First-principles data

r2SCAN predicts that a (112) slab of Pd4Ni3 (C2/m, #12) (remark: on (112), O next to Ni, H to Pd) has a barrier to splitting adsorbed H2O in r2SCAN of 0.93 eV, a barrier to splitting gaseous H2O in r2SCAN of 0.34 eV and a transition-state energy for splitting H2O in r2SCAN of 0.341 eV.
r2SCAN predicts that interstitial He in MgB9N (R-3m) has a binding energy of one added He atom of -2.08 eV, a volume that one added He atom takes up of 4.7 Å³ and a change of the cell's net moment with one He atom added of 0.00 μB.
r²SCAN+rVV10 predicts that Cd2Ca2Te3Se (C2, #5) has a bulk modulus of 35 GPa.
r2SCAN predicts that AlMo3V4 (Im-3m, #229) has a net magnetic moment of 0.0 μB per atom.
r2SCAN gives a (100) slab of Ta8Rh7LuSr16O48 (I4/m, #87) a surface energy of 1.5 J/m².
r2SCAN predicts that a neutral missing zinc atom in ZnCsP (P4/nmm, #129) (Zn-rich regime) has a formation energy of 1.9 eV.
r2SCAN gives Ti4O (R-3, #148) a bulk modulus of 153 GPa.
r2SCAN gives NaSc3S4 (R-3m) a density of 3.15 g/cm³, an energy above competing phases of 7 meV/atom, a cohesive energy of 5.19 eV/atom and a states at Fermi level of 0.41 per eV per atom.
r2SCAN predicts that a (010) slab of Ga2Ag5 (C2/c, #15) has an adsorption energy of whole H2O in r2SCAN of -0.32 eV.
r²SCAN+rVV10 gives a (11-20) slab of CuHoSeS (P3m1, #156) (remark: 4f levels left out) a semilocal ionisation energy of 4.58 eV and a semilocal electron affinity of 3.14 eV.
derived from r²SCAN, and from the RPA on the lowest face (on RPBE's orbitals, with r²SCAN's relaxation) predicts that Ruddlesden-Popper ZrBa2O4 has a Griffith toughness by the RPA of 0.453 MPa √m.
r²SCANh predicts that Al31C16SbSe8S8 (P1) has a computed band gap of 1.2 eV.
HSE06 predicts that Sm2Se2S (Pnma, #62) (remark: 4f levels left out) has a computed band gap of 1.1 eV.
r2SCAN predicts that Sc8N5 (R-3m, #166) has an elongation of the equilibrium shape of 1, a flatness of the equilibrium shape of 1.191, a mean surface energy of the equilibrium shape of 1.45 J/m², a formation energy of a 5 nm particle of -1.483 eV per atom and a sphericity of the equilibrium shape of 0.87.
RPBE gives a (11-20) slab of BiPbZnAs (R3m, #160) a surface energy of 0.1 J/m².
PET-OMat scaled to r²SCAN, in a cluster expansion on structures that the potential relaxed and DFT didn't gives AlNiNd (P-62m, #189) (pair: Al Ni) a share of antisites at 1000 K by a learned potential's cluster expansion, scaled to DFT of 0.1 % and an ordering energy by a learned potential's cluster expansion, scaled to DFT of 162 meV per atom.